Calculated properties

Calculations on an O atom (bonded to 2 In, 1 Ga and 1 Zn; 3.73 Å from the defect) at interstitial H (charge -1; as H on metal; nearest metals In at 1.8 Å, In at 2.0 Å, Ga at 2.1 Å, In at 2.6 Å and In at 3.5 Å) in amorphous In-Ga-Zn oxide (In:Ga:Zn = 4:2:3) with DFT-r2SCAN (remark: not checked against measurements; a learned potential made the glass; usually not the lowest form at this charge; without the cell's charged background, about 0.2 eV higher per unit of positive charge; with the core hole its sign may differ) yield an initial-state ΔBE(O 1s) vs. the O mean in the defect-free film of -0.07 eV and a ΔE_B(O 1s, initial state) with respect to the same site in the defect-free cell of 0.00 eV.
With DFT-r2SCAN, we obtain for an O atom (bonded to 1 In and 3 Ga; to 3 Ga without the defect; 2.65 Å from the defect) at an O vacancy (charge 0; the missing O was bonded to 2 In and 1 Ga; nearest metals In at 1.6 Å, Ga at 1.9 Å, In at 2.0 Å, Ga at 3.2 Å and Ga at 3.2 Å) in amorphous In-Ga-Zn oxide (In:Ga:Zn = 1:3:2) (remark: not checked against measurements; a learned potential made the glass; with the core hole its sign may differ) an initial-state ΔBE(O 1s) vs. the O mean in the defect-free film of 0.44 eV and a ΔE_B(O 1s, initial state) with respect to the same site in the defect-free cell of 0.34 eV.
Calculations on an O atom (bonded to 2 In and 2 Zn; 2.98 Å from the defect) at an O vacancy holding two H (charge +2; as one H on metal and a hydroxyl; the missing O was bonded to 2 In, 1 Ga and 1 Zn; nearest metals Ga at 1.9 Å, In at 2.2 Å, In at 2.6 Å, Zn at 2.6 Å and Zn at 3.5 Å) in a-InGaZnO₄ (low density, 4.75 g/cc) with DFT-r2SCAN (remark: not checked against measurements; a learned potential made the glass; without the cell's charged background, about 0.2 eV higher per unit of positive charge; with the core hole its sign may differ) yield an initial-state ΔBE(O 1s) vs. the O mean in the defect-free film of 0.58 eV and a ΔE_B(O 1s, initial state) with respect to the same site in the defect-free cell of 0.45 eV.
Calculations on an O atom (bonded to 4 In; 3.85 Å from the defect) at an O vacancy holding two H (charge +2; as one H on metal and a hydroxyl; the missing O was bonded to 3 In; nearest metals In at 1.8 Å, In at 2.3 Å, In at 2.3 Å, In at 3.2 Å and In at 3.6 Å) in amorphous oxide with a metal composition of In:Ga:Zn = 10:1:1 with DFT-r2SCAN (remark: not checked against measurements; a learned potential made the glass; without the cell's charged background, about 0.2 eV higher per unit of positive charge; with the core hole its sign may differ) yield an initial-state ΔBE(O 1s) vs. the O mean in the defect-free film of 0.11 eV and a ΔE_B(O 1s, initial state) with respect to the same site in the defect-free cell of 0.51 eV.
With DFT-r2SCAN, we obtain for an O atom (bonded to 1 In and 3 Zn; 3.23 Å from the defect) at an O vacancy (charge 0; the missing O was bonded to 2 In and 2 Zn; nearest metals Zn at 1.7 Å, In at 1.8 Å, In at 2.1 Å, Zn at 2.9 Å and Zn at 3.5 Å) in amorphous indium zinc oxide with an atomic In:Zn ratio of 1:2 (remark: not checked against measurements; a learned potential made the glass; it may ionize in a larger cell; with the core hole its sign may differ) an initial-state ΔBE(O 1s) vs. the O mean in the defect-free film of -0.06 eV and a ΔE_B(O 1s, initial state) with respect to the same site in the defect-free cell of -0.15 eV.
With DFT-r2SCAN, we obtain for an O atom (bonded to 2 In and 2 Zn; 3.12 Å from the defect) at interstitial H (charge +1; as a hydroxyl; nearest metals Zn at 2.4 Å, In at 2.5 Å, Ga at 2.6 Å, Ga at 2.9 Å and In at 2.9 Å) in amorphous oxide with a metal composition of In:Ga:Zn = 3:1:2 (remark: not checked against measurements; a learned potential made the glass; includes a lasting rearrangement of the glass; without the cell's charged background, about 0.2 eV higher per unit of positive charge; with the core hole its sign may differ) an initial-state ΔBE(O 1s) vs. the O mean in the defect-free film of -0.08 eV and a ΔE_B(O 1s, initial state) with respect to the same site in the defect-free cell of -0.60 eV.
With DFT-r2SCAN, we obtain for an O atom (bonded to 3 Ga; 3.44 Å from the defect) at an O vacancy holding one H (charge +1; as H on metal; the missing O was bonded to 3 Ga; nearest metals Ga at 1.7 Å, Ga at 1.8 Å, Ga at 2.4 Å, Ga at 3.0 Å and Ga at 3.1 Å) in amorphous Ga2O3 (remark: not checked against measurements; a learned potential made the glass; includes a lasting rearrangement of the glass; without the cell's charged background, about 0.2 eV higher per unit of positive charge; with the core hole its sign may differ) an initial-state ΔBE(O 1s) vs. the O mean in the defect-free film of 0.04 eV and a ΔE_B(O 1s, initial state) with respect to the same site in the defect-free cell of -0.03 eV.
With DFT-r2SCAN, we obtain for an O atom (bonded to 3 In; 2.90 Å from the defect) at an O vacancy (charge 0; the missing O was bonded to 2 In, 1 Ga and 1 Zn; nearest metals In at 1.4 Å, Ga at 1.7 Å, Zn at 2.5 Å, In at 2.5 Å and In at 3.7 Å) in amorphous oxide with a metal composition of In:Ga:Zn = 3:1:1 (remark: not checked against measurements; a learned potential made the glass; with the core hole its sign may differ) an initial-state ΔBE(O 1s) vs. the O mean in the defect-free film of -0.12 eV and a ΔE_B(O 1s, initial state) with respect to the same site in the defect-free cell of 0.12 eV.
Calculations on an O atom (bonded to 4 In; 2.83 Å from the defect) at an O vacancy (charge +2; the missing O was bonded to 4 In; nearest metals In at 2.1 Å, In at 2.2 Å, In at 2.9 Å, In at 3.0 Å and In at 3.9 Å) in amorphous In2O3 with DFT-r2SCAN (remark: not checked against measurements; a learned potential made the glass; without the cell's charged background, about 0.2 eV higher per unit of positive charge; with the core hole its sign may differ) yield an initial-state ΔBE(O 1s) vs. the O mean in the defect-free film of 0.41 eV and a ΔE_B(O 1s, initial state) with respect to the same site in the defect-free cell of 0.22 eV.
With DFT-r2SCAN, we obtain for an O atom (bonded to 2 In and 2 Zn; 2.80 Å from the defect) at interstitial H (charge +1; as a hydroxyl; nearest metals Zn at 2.2 Å, Zn at 2.3 Å, In at 2.4 Å, Zn at 2.8 Å and In at 2.9 Å) in amorphous indium zinc oxide with an atomic In:Zn ratio of 1:1 (remark: not checked against measurements; a learned potential made the glass; without the cell's charged background, about 0.2 eV higher per unit of positive charge; with the core hole its sign may differ) an initial-state ΔBE(O 1s) vs. the O mean in the defect-free film of 0.30 eV and a ΔE_B(O 1s, initial state) with respect to the same site in the defect-free cell of 0.29 eV.
Calculations on an O atom (bonded to 3 Ga; 2.35 Å from the defect) at an O vacancy holding one H (charge +1; as H on metal; the missing O was bonded to 3 Ga; nearest metals Ga at 2.0 Å, Ga at 2.2 Å, Ga at 2.7 Å, Ga at 3.0 Å and Ga at 3.3 Å) in amorphous indium gallium oxide with an atomic In:Ga ratio of 1:5 with DFT-r2SCAN (remark: not checked against measurements; a learned potential made the glass; includes a lasting rearrangement of the glass; without the cell's charged background, about 0.2 eV higher per unit of positive charge; with the core hole its sign may differ) yield an initial-state ΔBE(O 1s) vs. the O mean in the defect-free film of 1.16 eV and a ΔE_B(O 1s, initial state) with respect to the same site in the defect-free cell of 0.58 eV.
Calculations on an O atom (bonded to 3 In and 1 Zn; to 2 In and 2 Zn without the defect; 3.39 Å from the defect) at an O vacancy (charge +2; the missing O was bonded to 1 In, 1 Ga and 2 Zn; nearest metals Zn at 1.8 Å, In at 2.1 Å, Zn at 2.5 Å, Ga at 2.7 Å and Zn at 3.1 Å) in amorphous oxide with a metal composition of In:Ga:Zn = 2:1:3 with DFT-r2SCAN (remark: not checked against measurements; a learned potential made the glass; includes a lasting rearrangement of the glass; without the cell's charged background, about 0.2 eV higher per unit of positive charge; with the core hole its sign may differ) yield an initial-state ΔBE(O 1s) vs. the O mean in the defect-free film of -0.30 eV and a ΔE_B(O 1s, initial state) with respect to the same site in the defect-free cell of -0.26 eV.